DFT results

HgCdS2 (space group P21/m) by r2SCAN+rVV10 => electron mass within layers 0.16 m_e, electron density of states mass 0.22 m_e, effective density of conduction states at 300 K 2.6e+18 per cm³, distance to the next conduction band 1.40 eV, hole mass 0.41 m_e, hole mass within layers 0.28 m_e
C4H14CdCl4N2 (space group No. 14) by r2SCAN+rVV10 => electron mass within layers 0.62 m_e, electron density of states mass 0.92 m_e, effective density of conduction states at 300 K 2.2e+19 per cm³, distance to the next conduction band 1.92 eV, hole mass 3.8 m_e, hole mass within layers 2.9 m_e
NpSe2BrCl (space group No. 2) by r2SCAN+rVV10 => electron mass within layers 11 m_e, electron density of states mass 6.7 m_e, effective density of conduction states at 300 K 4.3e+20 per cm³, distance to the next conduction band of its spin 0.01 eV, hole mass 25 m_e, hole mass within layers 24 m_e
Au4BrCl3 (space group No. 35) by r2SCAN+rVV10 => electron mass within layers 0.90 m_e, electron density of states mass 1.4 m_e, effective density of conduction states at 300 K 4.1e+19 per cm³, distance to the next conduction band 0.40 eV, hole mass 0.80 m_e, hole mass within layers 0.55 m_e
InCrSbF6 (space group No. 1) by r2SCAN+U+rVV10 => electron mass within layers 1.0 m_e, electron density of states mass 1.4 m_e, effective density of conduction states at 300 K 4.2e+19 per cm³, distance to the next conduction band of its spin 0.52 eV, distance to the conduction bottom of the other spin 0.06 eV, hole mass 3.4 m_e
CuSO3 (space group No. 12) by r2SCAN+rVV10 => electron mass within layers 5.8 m_e, electron density of states mass 9.5 m_e, effective density of conduction states at 300 K 7.3e+20 per cm³, distance to the next conduction band of its spin 0.01 eV, hole mass 2.8 m_e, hole mass within layers 2.0 m_e
TaWTeSe3 (space group Pm) by r2SCAN+rVV10 => electron mass within layers 0.83 m_e, electron density of states mass 2.8 m_e, effective density of conduction states at 300 K 1.2e+20 per cm³, distance to the next conduction band of its spin 1.52 eV, hole mass 1.2 m_e, hole mass within layers 0.83 m_e
MnSnF4 (space group C2) by r2SCAN+U+rVV10 => electron mass within layers 0.91 m_e, electron density of states mass 3.7 m_e, effective density of conduction states at 300 K 1.8e+20 per cm³, distance to the next conduction band of its spin 0.18 eV, distance to the conduction bottom of the other spin 0.01 eV, hole mass 3.9 m_e
HoBr2Cl (space group No. 12) by r2SCAN+rVV10 => electron mass within layers 1.2 m_e, electron density of states mass 2.6 m_e, effective density of conduction states at 300 K 1e+20 per cm³, distance to the next conduction band 0.06 eV, hole mass 1.8 m_e, hole mass within layers 2.4 m_e
Sn3GeSe4 (space group No. 6) by r2SCAN+rVV10 => electron mass within layers 0.23 m_e, electron density of states mass 0.51 m_e, effective density of conduction states at 300 K 9.2e+18 per cm³, distance to the next conduction band 0.56 eV, hole mass 0.36 m_e, hole mass within layers 0.26 m_e
ZrTe5 (space group No. 8) by r2SCAN+rVV10 => electron mass within layers 0.13 m_e, electron density of states mass 0.26 m_e, effective density of conduction states at 300 K 3.3e+18 per cm³, distance to the next conduction band 0.42 eV, hole mass 0.35 m_e, hole mass within layers 0.23 m_e
Pd2Se3 (space group No. 59) by r2SCAN+rVV10 => electron mass within layers 1.0 m_e, electron density of states mass 1.3 m_e, effective density of conduction states at 300 K 3.7e+19 per cm³, distance to the next conduction band 0.00 eV, hole mass 0.55 m_e, hole mass within layers 0.39 m_e
C6H7ClCoN2O3 (space group P21/c) by r2SCAN+rVV10 => electron mass within layers 17 m_e, electron density of states mass 12 m_e, effective density of conduction states at 300 K 9.9e+20 per cm³, distance to the next conduction band of its spin 0.00 eV, hole density of states mass 18 m_e, effective density of valence states at 300 K 1.9e+21 per cm³
MnInBr2Cl (space group No. 11) by r2SCAN+U+rVV10 => electron mass within layers 0.87 m_e, electron density of states mass 1.8 m_e, effective density of conduction states at 300 K 6.2e+19 per cm³, distance to the next conduction band of its spin 0.00 eV, hole mass 6.4 m_e, hole mass within layers 6.2 m_e
NiSnF4 (space group No. 15) by r2SCAN+U => electron mass within layers 1.1 m_e, electron density of states mass 1.8 m_e, effective density of conduction states at 300 K 6.1e+19 per cm³, distance to the next conduction band of its spin 0.08 eV, hole mass 5.2 m_e, hole mass within layers 6.0 m_e
LiMnP2S6 (space group No. 5) by r2SCAN+rVV10 => electron mass within layers 4.2 m_e, electron density of states mass 4.7 m_e, effective density of conduction states at 300 K 2.6e+20 per cm³, distance to the next conduction band of its spin 1.15 eV, hole mass 1.9 m_e, hole mass within layers 2.1 m_e